## gaseous RuI2(CO)3, name: tricarbonyldiiodoruthenium
binary-encounter-Bethe (BEB) theory on Hartree-Fock orbitals with an ωB97M-V threshold results
remark: not checked against measurements; its ionization threshold is unsure; Hartree-Fock's electronic state may differ from DFT's
peak value of the total electron ionisation cross-section Q_ion: 21.4 Å²
electron energy at the ionization cross section maximum: 71 eV

## gaseous SiF2(NiPr2), name: (diisopropylamido)difluorosilicon
binary-encounter-Bethe (BEB) theory on Hartree-Fock orbitals with an ωB97M-V threshold results
remark: not checked against measurements
peak value of the total electron ionisation cross-section Q_ion: 21.2 Å²
electron energy at the ionization cross section maximum: 83 eV

## gaseous n-C5H12, name: pentane
binary-encounter-Bethe (BEB) theory on Hartree-Fock orbitals with an ωB97M-V threshold results
peak value of the total electron ionisation cross-section Q_ion: 13.7 Å²

## gaseous NH2OH, name: hydroxylamine
binary-encounter-Bethe (BEB) theory on Hartree-Fock orbitals with an ωB97M-V threshold results
peak value of the total electron ionisation cross-section Q_ion: 4.46 Å²

## gaseous MoO2Et, name: ethyldioxomolybdenum
binary-encounter-Bethe (BEB) theory on Hartree-Fock orbitals with an ωB97M-V threshold results
remark: not checked against measurements; Hartree-Fock's electronic state may differ from DFT's
peak value of the total electron ionisation cross-section Q_ion: 11.8 Å²
electron energy at the ionization cross section maximum: 86 eV

## gaseous Te(tBu)F, name: (tert-butyl)fluorotellurium
binary-encounter-Bethe (BEB) theory on Hartree-Fock orbitals with an ωB97M-V threshold results
remark: not checked against measurements
peak value of the total electron ionisation cross-section Q_ion: 15.8 Å²
electron energy at the ionization cross section maximum: 74 eV

## gaseous LaBr, name: lanthanum monobromide
binary-encounter-Bethe (BEB) theory on Hartree-Fock orbitals with an ωB97M-V threshold results
remark: not checked against measurements; its ionization threshold is unsure; Hartree-Fock's electronic state may differ from DFT's; a ground state's spin is unsure; spin-contaminated
peak value of the total electron ionisation cross-section Q_ion: 12.5 Å²
electron energy at the ionization cross section maximum: 46 eV

## gaseous HfHF2, name: difluorohydridohafnium
binary-encounter-Bethe (BEB) theory on Hartree-Fock orbitals with an ωB97M-V threshold results
remark: not checked against measurements; Hartree-Fock's electronic state may differ from DFT's
peak value of the total electron ionisation cross-section Q_ion: 6.28 Å²
electron energy at the ionization cross section maximum: 90 eV

## gaseous Sn(OtBu)4, name: tetrakis(tert-butoxo)tin
binary-encounter-Bethe (BEB) theory on Hartree-Fock orbitals with an ωB97M-V threshold results
remark: not checked against measurements
peak value of the total electron ionisation cross-section Q_ion: 50.4 Å²
electron energy at the ionization cross section maximum: 80 eV

## gaseous TeCl(NEtMe), name: chloro(ethylmethylamido)tellurium
binary-encounter-Bethe (BEB) theory on Hartree-Fock orbitals with an ωB97M-V threshold results
remark: not checked against measurements
peak value of the total electron ionisation cross-section Q_ion: 18.0 Å²
electron energy at the ionization cross section maximum: 69 eV

## gaseous ZrClBr2, name: dibromochlorozirconium
binary-encounter-Bethe (BEB) theory on Hartree-Fock orbitals with an ωB97M-V threshold results
remark: not checked against measurements; Hartree-Fock's electronic state may differ from DFT's
peak value of the total electron ionisation cross-section Q_ion: 14.8 Å²
electron energy at the ionization cross section maximum: 65 eV

## gaseous TaMe5, name: pentamethyltantalum
binary-encounter-Bethe (BEB) theory on Hartree-Fock orbitals with an ωB97M-V threshold results
remark: not checked against measurements; Hartree-Fock's electronic state may differ from DFT's
peak value of the total electron ionisation cross-section Q_ion: 20.6 Å²
electron energy at the ionization cross section maximum: 70 eV

## gaseous TaCl3(OEt), name: trichloro(ethoxo)tantalum
binary-encounter-Bethe (BEB) theory on Hartree-Fock orbitals with an ωB97M-V threshold results
remark: not checked against measurements; Hartree-Fock's electronic state may differ from DFT's
peak value of the total electron ionisation cross-section Q_ion: 19.3 Å²
electron energy at the ionization cross section maximum: 76 eV

## gaseous Mo(CO)(N2), name: carbonyl(dinitrogen)molybdenum
binary-encounter-Bethe (BEB) theory on Hartree-Fock orbitals with an ωB97M-V threshold results
remark: not checked against measurements; Hartree-Fock's electronic state may differ from DFT's; a ground state's spin is unsure
peak value of the total electron ionisation cross-section Q_ion: 11.1 Å²
electron energy at the ionization cross section maximum: 79 eV

## gaseous TiCl3(OiPr), name: trichloro(isopropoxo)titanium
binary-encounter-Bethe (BEB) theory on Hartree-Fock orbitals with an ωB97M-V threshold results
remark: not checked against measurements; Hartree-Fock's electronic state may differ from DFT's
peak value of the total electron ionisation cross-section Q_ion: 20.4 Å²
electron energy at the ionization cross section maximum: 78 eV

## gaseous InBr3(OMe2), name: tribromo(dimethyl ether)indium
binary-encounter-Bethe (BEB) theory on Hartree-Fock orbitals with an ωB97M-V threshold results
remark: not checked against measurements
peak value of the total electron ionisation cross-section Q_ion: 22.1 Å²
electron energy at the ionization cross section maximum: 70 eV

## gaseous Sb(vinyl)Cl2, name: dichloro(vinyl)antimony
binary-encounter-Bethe (BEB) theory on Hartree-Fock orbitals with an ωB97M-V threshold results
remark: not checked against measurements
peak value of the total electron ionisation cross-section Q_ion: 14.9 Å²
electron energy at the ionization cross section maximum: 68 eV

## gaseous OBr2, name: oxygen dibromide
binary-encounter-Bethe (BEB) theory on Hartree-Fock orbitals with an ωB97M-V threshold results
remark: not checked against measurements
peak value of the total electron ionisation cross-section Q_ion: 8.92 Å²
electron energy at the ionization cross section maximum: 71 eV

## gaseous Ni(CO)2(OH2), name: aquadicarbonylnickel
binary-encounter-Bethe (BEB) theory on Hartree-Fock orbitals with an ωB97M-V threshold results
remark: not checked against measurements; its ionization threshold is unsure; Hartree-Fock's electronic state may differ from DFT's
peak value of the total electron ionisation cross-section Q_ion: 11.0 Å²
electron energy at the ionization cross section maximum: 108 eV

## gaseous GaF3(CO), name: carbonyltrifluorogallium
binary-encounter-Bethe (BEB) theory on Hartree-Fock orbitals with an ωB97M-V threshold results
remark: not checked against measurements; its ionization threshold is unsure
peak value of the total electron ionisation cross-section Q_ion: 7.75 Å²
electron energy at the ionization cross section maximum: 120 eV

## gaseous BMe(OH)2, name: dihydroxy(methyl)borane
binary-encounter-Bethe (BEB) theory on Hartree-Fock orbitals with an ωB97M-V threshold results
remark: not checked against measurements
peak value of the total electron ionisation cross-section Q_ion: 7.78 Å²
electron energy at the ionization cross section maximum: 88 eV

## gaseous SeI2, name: selenium diiodide
binary-encounter-Bethe (BEB) theory on Hartree-Fock orbitals with an ωB97M-V threshold results
remark: not checked against measurements
peak value of the total electron ionisation cross-section Q_ion: 14.5 Å²
electron energy at the ionization cross section maximum: 54 eV

## gaseous MoO(OMe)2, name: dimethoxooxomolybdenum
binary-encounter-Bethe (BEB) theory on Hartree-Fock orbitals with an ωB97M-V threshold results
remark: not checked against measurements; Hartree-Fock's electronic state may differ from DFT's; a ground state's spin is unsure
peak value of the total electron ionisation cross-section Q_ion: 14.3 Å²
electron energy at the ionization cross section maximum: 86 eV

## gaseous TiCp(NMe2), name: (cyclopentadienyl)(dimethylamido)titanium
binary-encounter-Bethe (BEB) theory on Hartree-Fock orbitals with an ωB97M-V threshold results
remark: not checked against measurements; Hartree-Fock's electronic state may differ from DFT's
peak value of the total electron ionisation cross-section Q_ion: 22.8 Å²
electron energy at the ionization cross section maximum: 74 eV

## gaseous HfI, name: hafnium monoiodide
binary-encounter-Bethe (BEB) theory on Hartree-Fock orbitals with an ωB97M-V threshold results
remark: not checked against measurements; its ionization threshold is unsure; Hartree-Fock's electronic state may differ from DFT's
peak value of the total electron ionisation cross-section Q_ion: 11.4 Å²
electron energy at the ionization cross section maximum: 48 eV

## gaseous IrF2(NH2), name: amidodifluoroiridium
binary-encounter-Bethe (BEB) theory on Hartree-Fock orbitals with an ωB97M-V threshold results
remark: not checked against measurements; Hartree-Fock's electronic state may differ from DFT's
peak value of the total electron ionisation cross-section Q_ion: 9.44 Å²
electron energy at the ionization cross section maximum: 95 eV

## gaseous Bi(vinyl)3, name: trivinylbismuth
binary-encounter-Bethe (BEB) theory on Hartree-Fock orbitals with an ωB97M-V threshold results
remark: not checked against measurements
peak value of the total electron ionisation cross-section Q_ion: 19.6 Å²
electron energy at the ionization cross section maximum: 66 eV

## gaseous BH2, name: boron dihydride
binary-encounter-Bethe (BEB) theory on Hartree-Fock orbitals with an ωB97M-V threshold results
remark: not checked against measurements
peak value of the total electron ionisation cross-section Q_ion: 3.08 Å²
electron energy at the ionization cross section maximum: 62 eV

## gaseous GaMe2Br, name: bromodimethylgallium
binary-encounter-Bethe (BEB) theory on Hartree-Fock orbitals with an ωB97M-V threshold results
remark: not checked against measurements
peak value of the total electron ionisation cross-section Q_ion: 12.8 Å²
electron energy at the ionization cross section maximum: 70 eV

## gaseous Ga(OH)3, name: trihydroxogallium
binary-encounter-Bethe (BEB) theory on Hartree-Fock orbitals with an ωB97M-V threshold results
remark: not checked against measurements
peak value of the total electron ionisation cross-section Q_ion: 7.93 Å²
electron energy at the ionization cross section maximum: 98 eV

## gaseous FeOF, name: fluorooxoiron
binary-encounter-Bethe (BEB) theory on Hartree-Fock orbitals with an ωB97M-V threshold results
remark: not checked against measurements; its ionization threshold is unsure; Hartree-Fock's electronic state may differ from DFT's; a ground state's spin is unsure
peak value of the total electron ionisation cross-section Q_ion: 5.14 Å²
electron energy at the ionization cross section maximum: 118 eV

## gaseous AlMe(O2CH), name: (formato)(methyl)aluminium
binary-encounter-Bethe (BEB) theory on Hartree-Fock orbitals with an ωB97M-V threshold results
remark: not checked against measurements
peak value of the total electron ionisation cross-section Q_ion: 10.1 Å²
electron energy at the ionization cross section maximum: 77 eV